Within DFT-PBEsol, KInH2O2 (Pm, monoclinic) is found to have a formation energy of -1.11 eV/atom.